## PtPd4 (I4/m), (110) surface, 8.7 Å film
MACE-MPA-0 (machine-learned potential) results
surface energy: 1.8 J m⁻²

## AlB2-type YB2 (P6/mmm), Ga substituting for B, 1 in 16
hybrid DFT (HSE06) results
remark: doubtful: it includes the strain energy of another functional's geometry
ΔE_sub: 1.2 eV

## CoPt8 (I4/mmm), (110) surface, 11.7 Å film
DFT-PBEsol results
mean density of states in a window of roughly ±0.2 eV centred on EF: 1.414 states/eV per atom
spin polarisation in the vicinity of the Fermi level: -27.44 %
maximum atom-resolved spin moment: 2.131 μB

## Ag2SiSe3 (100) surface (Cmc21, #36), 12.0 Å thick film
HISS results
calculated direct band gap: 2.623 eV

## tin sesquiselenide (P-3m1, #164), 2D form, 1-layer
r²SCAN+D3(BJ) results
cleaving energy: 0.3 J m⁻²

## Zr5Ru4Cu (P4/mmm), (101) surface, 12.6 Å film
BEEF-vdW results
remark: doubtful: it includes the strain energy of another functional's geometry
surface energy: 2.5 J m⁻²

## ferroelectric LiNbO3 (R3c), Fe substituting for Li, 1 in 8
DFT-PBEsol results
total magnetization of the cell: 3 μB
maximum atom-resolved spin moment: 3.176 μB

## lanthanum lutetium oxide (P63/mmc, #194)
SevenNet-l3i5 (machine-learned potential) results
heat of formation: -3.6 eV/atom

## NiRu2Sc3 (P4/mmm, #123), manganese at the nickel position, 1 out of 4
MACE-MPA-0 (machine-learned potential) results
ΔE_sub: 1.3 eV

## clausthalite (lead selenide), neutral interstitial argon, 32-atom cell, Pb-rich growth conditions
DFT (r2SCAN) results
remark: doubtful
ΔEf: 3.0 eV

## NbHf4CN4 (Cm, #8), neutral niobium on the hafnium site (site 4 of 4), 30-atom supercell, referenced to the pure elements
hybrid DFT (HSE06) results
remark: doubtful: it includes the strain energy of another functional's geometry
ΔEf: 1.0 eV

## Ga4InAsSb4 (Cm, #8), neutral gallium vacancy (site 2 of 4), 30-atom supercell, referenced to the pure elements
MACE-MPA-0 (machine-learned potential) results
ΔEf: 1.4 eV

## AgPd3O6 (Cmmm, #65)
DFT (r2SCAN) results
mean density of states in a window of roughly ±0.4 eV centred on EF: 0.331 states/eV per atom

## Nb2Zr2CN3 (R3m, #160)
DFT-PBEsol results
volume per atom: 11 A^3/atom

## Ti6NO (P-31c), (10-10) surface, 8.9 Å film
DFT-PBEsol results
surface energy: 2.2 J m⁻²

## GaInNSb (Pmn21, #31)
DFT-PBEsol results
mean density of states in a window of roughly ±0.4 eV centred on EF: 0.178 states/eV per atom

## Cu8FeBe7 (Cmmm, #65), intermediate defect pair
DFT-PBEsol results
remark: doubtful
E_int of the pair (< 0 for attraction): -0.025 eV

## GaY6Te5 (010) surface (C2/m, #12), 19.2 Å thick film
r²SCAN+D3(BJ)-ATM results
vacuum work function: 2.9 eV

## La3YSb4 (Cmmm), neutral Sb vacancy (next to 4 La and 2 Y), 32-atom cell
DFT-PBEsol results
mean density of states in a window of roughly ±0.4 eV centred on EF: 0.321 states/eV per atom

## Co2PtNi (I4/mmm), (100) surface, 7.2 Å film
WC results
magnetic moment per atom: 1.2 μB/atom

## Zr5Al3N (P63/mcm), S substituting for N, 1 in 4
hybrid DFT (HSE06) results
remark: doubtful: it includes the strain energy of another functional's geometry
ΔE_sub: 0.0 eV

## Ni4Cu3Al7 (Amm2), Cd substituting for Cu (site 2 of 3), 16.7% Cd
DFT-PBEsol results
mean density of states in a window of roughly ±0.4 eV centred on EF: 0.287 states/eV per atom

## SrBa (001) surface (Fd-3m, #227), 9.6 Å thick film
DFT (r2SCAN) results
surface energy: 0.3 J m⁻²

## Ni3Ru4Cu (P2/m, #10)
DFT (r2SCAN) results
mean density of states in a window of roughly ±0.4 eV centred on EF: 1.247 states/eV per atom